Simulation summary

crystal & space group & case & method & remark & result \\
\hline
Zn$_2$SiTe$_4$ & #121 & - & DD-r2SCANH & - & calculated VBM–CBM gap 1.93 eV \\
Ti$_4$GaSn & #187 & +1% biaxial strain in the (0001) plane, other dimensions held & PET-MAD-S 1.6 (machine-learned potential) & - & energy relative to the unstrained structure 3.268 meV per atom; average in-plane stress (tensile positive) 2.964 GPa \\
C$_3$H$_9$ClSn & #11 & - & HSE06+D3 & - & atomic volume 12.1 Å3/atom \\
YWF6 & Fm-3m & - & PBEsol & - & heat of formation -2.82 eV per atom \\
Ti3Nb3Ir2 & Pmm2 & - & r2SCAN-L & - & heat of formation -0.54 eV per atom \\
FeIr$_3$ & #194 & - & r2SCAN & not the ground state & spin polarization ratio near the Fermi energy 53.83 %; maximum local spin moment 3.146 μB \\
SrAlO$_3$ & #221 & on the lattice of SrFeO3 & SCAN & - & density of states within about 0.2 eV of the Fermi energy 0.744 states/eV per atom \\
Ba2Mo3O8 & C2/m & - & PBEsol & - & density of states within about 0.4 eV of the Fermi energy 0.450 states/eV per atom; spin polarization ratio near the Fermi energy 48.27 %; maximum local spin moment 1.901 μB \\
Ba$_3$SiS$_4$O & #160 & at 0.5 GPa & HSE06 & - & atomic volume 27.7 Å3/atom \\
Ta$_4$Mo$_3$Ir & #47 & +2.4% biaxial strain in the (001) plane, other dimensions held & OFR2 & - & calculated VBM–CBM gap 0.00 eV \\
Ti$_3$NbCu$_2$ & #123 & -1.2% biaxial strain in the (100) plane & PET-OMat-S (machine-learned potential) & - & atomic volume 15.5 Å3/atom \\
C$_6$H$_4$Te$_4$ & #14 & - & HSE06+D3 & - & mean distance d$_{avg}$ of the 2 nearest atoms from the Te site 2.093 angstrom \\